orthorhombic PdIrFe<sub>2</sub> [Pmmm] was studied in r²SCAN, where its absolute local spin moment on Fe including SOC equals 3.28 Bohr magnetons.

monoclinic VTiAc<sub>2</sub>O<sub>6</sub> [P2<sub>1</sub>/c] was studied in r2SCAN+U, where its absolute local spin moment on V including SOC equals 2.03 Bohr magnetons.

Within r²SCAN, Mn2Pd2Au3 [C2/m] is found to have an absolute local spin moment on Mn including SOC of 4.21 Bohr magnetons.

Within r²SCAN, monoclinic NpScLi<sub>2</sub>F<sub>8</sub> [C2] is found to have an absolute local spin moment on Np including SOC of 3.32 Bohr magnetons and a net spin moment with SOC of 3.88 μB per formula unit.

cubic CmPdBi [F-43m] was studied in r2SCAN+rVV10, where its magnitude of the Cm spin magnetic moment with spin-orbit coupling equals 6.66 Bohr magnetons.

Within r2SCAN+U, CrTa2O5N [Cm] is found to have an absolute local spin moment on Cr including SOC of 2.44 Bohr magnetons.

orthorhombic Zn<sub>5</sub>Pt<sub>6</sub>Co [Immm] was studied in r²SCAN, where its absolute local spin moment on Co including SOC equals 2.21 Bohr magnetons.

orthorhombic CoAcSrO<sub>4</sub> [Ama2] was studied in r2SCAN+U, where its absolute local spin moment on Co including SOC equals 2.02 Bohr magnetons and its net spin moment with SOC equals 2.00 μB per formula unit.

monoclinic PuPtCa<sub>2</sub>O<sub>6</sub> [C2/m] was studied in r²SCAN, where its absolute local spin moment on Pu including SOC equals 1.91 Bohr magnetons.

Fr3Co2Br8 [R-3m] was studied in r2SCAN+U+rVV10, where its absolute local spin moment on Co including SOC equals 2.50 Bohr magnetons and its net spin moment with SOC equals 5.02 μB per formula unit.

tetragonal Ir<sub>9</sub>NiMn<sub>2</sub> [P4/mmm] was studied in r²SCAN, where its absolute local spin moment on Mn including SOC equals 3.36 Bohr magnetons and its absolute local spin moment on Ni including SOC equals 0.88 Bohr magnetons.

Within r2SCAN+U+rVV10, Na3Tl3CrBr8 [C2/m] is found to have an absolute local spin moment on Cr including SOC of 3.61 Bohr magnetons and a net spin moment with SOC of 4.00 μB per formula unit.

triclinic OsClF<sub>3</sub> [P-1] was studied in r2SCAN+rVV10, where its absolute local spin moment on Os including SOC equals 0.57 Bohr magnetons.

monoclinic Ti<sub>2</sub>FrBr<sub>7</sub> [P2<sub>1</sub>/m] was studied in r2SCAN+U+rVV10, where its absolute local spin moment on Ti including SOC equals 0.84 Bohr magnetons.

monoclinic PuCrRbO<sub>6</sub> [P2<sub>1</sub>] was studied in r²SCAN, where its absolute local spin moment on Pu including SOC equals 2.25 Bohr magnetons.

Within r2SCAN+rVV10, rhombohedral NpAg<sub>3</sub>I<sub>8</sub> [R-3m] is found to have an absolute local spin moment on Np including SOC of 3.02 Bohr magnetons, an absolute local spin moment on I including SOC of 0.09 Bohr magnetons and a net spin moment with SOC of 2.12 μB per formula unit.

Within r2SCAN+U, cubic UFr<sub>2</sub>I<sub>6</sub> [Fm-3m] is found to have an absolute local spin moment on U including SOC of 1.97 Bohr magnetons.

hexagonal Bi<sub>2</sub>RhCa<sub>6</sub> [P-62m] was studied in r2SCAN+rVV10, where its absolute local spin moment on Rh including SOC equals 0.19 Bohr magnetons and its net spin moment with SOC equals 1.57 μB per formula unit.

Within r²SCAN, monoclinic PuSrBaN<sub>3</sub> [C2/c] is found to have an absolute local spin moment on Pu including SOC of 2.70 Bohr magnetons, an absolute local spin moment on N including SOC of 0.16 Bohr magnetons and a net spin moment with SOC of 2.87 μB per formula unit.

Within r2SCAN+U, Ac4NiAl3O12 [I4/mmm] is found to have an absolute local spin moment on Ni including SOC of 1.06 Bohr magnetons.

tetragonal PtRhCr [I4mm] was studied in r²SCAN, where its absolute local spin moment on Cr including SOC equals 2.60 Bohr magnetons.

Within r2SCAN+rVV10, trigonal Eu<sub>2</sub>CaTe<sub>3</sub> [P-3m1] is found to have an absolute local spin moment on Eu including SOC of 6.86 Bohr magnetons and a net spin moment with SOC of 13.96 μB per formula unit.

Within r²SCAN, monoclinic Pt<sub>8</sub>NiY<sub>3</sub> [Cm] is found to have an absolute local spin moment on Ni including SOC of 0.82 Bohr magnetons.

trigonal Pt<sub>2</sub>CaBa<sub>3</sub>O<sub>9</sub> [P-3m1] was studied in r²SCAN, where its absolute local spin moment on Pt including SOC equals 0.00 Bohr magnetons, its absolute local spin moment on O including SOC equals 0.00 Bohr magnetons and its net spin moment with SOC equals 0.00 μB per formula unit.

Within r²SCAN, tetragonal Ac<sub>4</sub>CeN<sub>5</sub> [I4] is found to have an absolute local spin moment on Ce including SOC of 0.66 Bohr magnetons.

orthorhombic FeBiBa<sub>2</sub>S<sub>5</sub> [Pnma] was studied in r2SCAN+rVV10, where its absolute local spin moment on Fe including SOC equals 3.46 Bohr magnetons.

hexagonal Mn<sub>2</sub>AsTe [P-6m2] was studied in r²SCAN, where its absolute local spin moment on Mn including SOC equals 4.04 Bohr magnetons.

Within r2SCAN+rVV10, KLiNpTe3 [P21/m] is found to have an absolute local spin moment on Np including SOC of 3.08 Bohr magnetons.

Within r²SCAN, LaFeTh2N5 [I4/mcm] is found to have an absolute local spin moment on Fe including SOC of 2.59 Bohr magnetons.

Pb2MnNpO6 [P21/c] was studied in r2SCAN+U, where its absolute local spin moment on Mn including SOC equals 4.11 Bohr magnetons, its absolute local spin moment on Np including SOC equals 1.26 Bohr magnetons and its net spin moment with SOC equals 5.93 μB per formula unit.

orthorhombic BiEuSb [Cmcm] was studied in r2SCAN+rVV10, where its absolute local spin moment on Eu including SOC equals 6.81 Bohr magnetons.

Within r²SCAN, orthorhombic NpGaO [Pmmn] is found to have an absolute local spin moment on Np including SOC of 3.22 Bohr magnetons and a net spin moment with SOC of 4.15 μB per formula unit.